Simulation summary

The N–Al complex (NB–AlB) in h-boron nitride (at the measured lattice, charge 0, atom: N with 2 B at 1.40 to 1.41 Å and 1 Al at 1.75 Å, 1.7 Å from the defect) was studied in HSE06 ΔSCF on r2SCAN geometries (remark: such values missed their lab check), where its N 1s core-electron binding energy shift (ΔCEBE) relative to the pristine lattice equals -1.30 eV.
Within r2SCAN, the H–Zr complex (H_i–Zr_La) in hexagonal lanthanum oxide (charge state +2, at the O site coordinated by 4 La at 2.37–2.45 Å) (remark: such values missed their lab check, which had only other elements) is found to have an initial-state chemical shift of the lanthanum 3d binding energy for one atom 2.8 Å from the centre of the defect, referenced to the perfect lattice of 0.38 eV, a La 3d binding energy shift from the defect-free crystal in the initial-state approximation, for one atom 3.2 Å from the defect centre (lower value of 2 site types at this distance) of 0.26 eV, an initial-state La 3d core-level binding energy shift relative to the pristine crystal for an atom 3.2 Å from the defect center (higher value of 2 inequivalent site types at that distance) of 0.52 eV, an initial-state chemical shift of the lanthanum 3d binding energy for one atom 3.5 Å from the centre of the defect, referenced to the perfect lattice of 0.21 eV, an initial-state chemical shift of the lanthanum 3d binding energy for one atom 3.8 Å from the centre of the defect, referenced to the perfect lattice of 0.22 eV and an initial-state chemical shift of the lanthanum 3d binding energy for one atom 4.9 Å from the centre of the defect, referenced to the perfect lattice of 0.39 eV.
Sc on Mg's site next to Sc on Mg's site in MgO (Fm-3m) (in its lowest form at each charge) was studied in HSE06 (remark: the supercell may bias an open shell's anisotropy; not checked against measurements), where its (dE_f/dε_∥)_min over orientations, (001) biaxial strain, tension positive, q = 0 equals -156 meV/%, its largest (most positive or least negative) strain derivative of the formation energy among defect orientations, (001) biaxial tension, q = 0 equals -147 meV/%, its strain derivative of the defect formation energy for uniaxial stress along [110] (tensile strain positive), charge state 0, minimum over defect orientations equals -112 meV/% and its dE_f/dε for uniaxial stress ∥ [110] (ε > 0 in tension, q = 0, max. over orientations) equals -29 meV/%.
Within rev-vdW-DF2, an ordered monolayer of the carboxylic acid C12H22O2 (R-COOH → RCOO* + ½ H2, R = undec-10-enyl) on pristine (110) face of RuAl (areal density 3.19 nm⁻², 2-molecule supercell) (remark: this kind of calculation missed its lab check; r2SCAN+rVV10's magnetism here may be an artefact; such changes were mostly too negative) is found to have a work function difference (coated minus uncoated) of -0.81 eV.
Within r2SCAN, the metal with the most spin at an O vacancy holding one H (charge 0; with one electron trapped on metals) in amorphous phase of InGaZnO4 (270 K/ps quench) (remark: not checked against measurements; a learned potential made the glass; this method's Ga and In couplings were 30 to 70% too small in two measured radicals; the isotropic part lacks core polarization; such forms are almost never the stable ones; most sites may ionize in a larger cell) is found to have a mean isotropic hyperfine constant a_iso for ⁶⁹Ga over 5 sites where that is Ga of 1906 MHz, a minimum ⁶⁹Ga A_iso over 5 sites where that is Ga of 1123 MHz, an A_iso(⁶⁹Ga), maximum over 5 sites where that is Ga of 4092 MHz and a 1σ spread of ⁶⁹Ga A_iso over 5 sites where that metal is Ga of 1233 MHz.
The Zn–Be complex (ZnAl–BeAl) in wurtzite aluminum nitride (charge -1, spin 1/2, about Cs symmetry, nucleus: Al with 4 N at 1.87 to 1.90 Å, 1.9 Å from the atom with the most spin, mean of 2 alike) was studied in r2SCAN on HSE06 geometries, where its aluminum-27 nuclear quadrupole coupling eQV_zz/h equals 3.52 MHz and its local spin population from Voronoi analysis equals -0.002 electrons.
A Ga atom (bonded to 5 O; 3.22 Å from the defect) at an O vacancy holding one H (charge -1; as H on metal; the missing O was bonded to 1 In and 2 Ga; nearest metals Ga at 1.7 Å, Ga at 1.9 Å, In at 2.2 Å, In at 3.2 Å and Ga at 3.5 Å) in amorphous ternary oxide containing indium and gallium in a mole ratio of 1 to 2 was studied in r2SCAN (remark: such values missed their lab check; a learned potential made the glass; the structure isn't a minimum in HSE06; metals trap two of the electrons, and in HSE06 such forms are almost never as stable as charge +1), where its C_Q (e²qQ/h) of ⁷¹Ga equals 17.2 MHz and its quadrupolar asymmetry parameter η_Q equals 0.52.
Within RPBE, S substituting for Co at the Σ5 (310)[001] symmetric tilt grain boundary in fluorite CoSi2 (1.12 solute atoms per nm²) (remark: not checked against measurements; a lower structure may exist; a lower, rearranged form isn't counted) is found to have a lowest segregation energy relative to the same kind of site in bulk CoSi2 (negative if bound) of -0.33 eV.
Within ωB97M-V/C-PCM//B3LYP-D4, the aqueous cleavage of the Nb-O bond of NbO(OH)2-ONbO(OH)2 (a cluster model of Nb2O5) by HF with H3O⁺ (3 further explicit waters, etchant at 1 mol/L, its parts already together, an alternative to the lowest path found, a path on which the metal first binds the new group) (remark: this method missed its lab check; rough, as a constrained structure stands in for a saddle; a structure keeps a stray imaginary mode; the metal has fewer neighbors than in many solids, so may react far more easily than its film; the metal may hold too few waters; ωB97M-V's barriers on metals are below measured ones; forms with a further bridge, which can be much lower, were left out) is found to have a Gibbs free energy of activation ΔG‡ at 25 °C for the greatest climb from the reactants or any previously reached minimum of 55.0 kJ mol⁻¹.
Within PBE0-D4//rev-vdW-DF2, solid Zn(tmeda)(C4H9)2 (C4H9 has SMILES C[CH-]CC) (molecular solid crystallizing in C2/c, primitive cell containing 2 formula units) (remark: the same calculation in rev-vdW-DF2 missed its lab check on differences between like compounds) is found to have a static sublimation energy without vibrational contributions of 100.5 kJ mol⁻¹, an estimated sublimation enthalpy ΔH_sub at 298 K (static ΔE_sub − 2RT) of 95.6 kJ mol⁻¹ and a dispersion component (D4) of the static energy of sublimation of 105.7 kJ mol⁻¹.
Within HISS, O_i near SiO2/4H-SiC on the polar (0001) and (0001̄) faces (model 3) (0.3 Å into the 4H-SiC from interface 1, the Si face, (0001), of 4H-SiC against SiO2, bonded to 2 Si at charge 0, bonded to 2 Si at charge -2) (remark: one site in one model; the defect moves or rebonds away from this site; its depth differs with its charge; the same calculation in HSE06 missed its lab check) is found to have a Fermi level above the 4H-SiC VBM at which charge states 0 and -2 have equal formation energy of 2.05 eV.
an O vacancy near the interface of SiO2 on the polar faces of Al0.25Ga0.75N (1.4 Å into the amorphous SiO2 from interface 1, the metal face, (0001), of Al0.25Ga0.75N against SiO2, at a site bonded to 1 Ga + 2 Si, Fermi level at the VBM of Al0.25Ga0.75N, against O2 molecules) was studied in HISS (remark: one site in one model; includes a wider rearrangement of the stack; the carrier is trapped on other atoms nearby; not converged with the cell's size; not checked against measurements), where its defect formation energy E_f for q = +1 equals 1.82 eV.